Si3H10Cl2N2O4 (P-1) by HSE06+D3(BJ) (remark: doubtful: the cell isn't fully relaxed) -> computed smallest direct gap 6.343 eV, hole mass (harmonic mean over directions) 3.489 m_e
Ag2CdPd4 (Immm) by hybrid DFT (HSE06) -> volume 16.3 Å³/atom
C28H15N5 (P-1), at 1 GPa by SCC-DFTB+LJ (tight binding) -> computed band gap 0.23 eV
PdPt2Co (P4/mmm), collinear uudd ordering by OFR2 -> largest spin moment on one atom 1.883 μB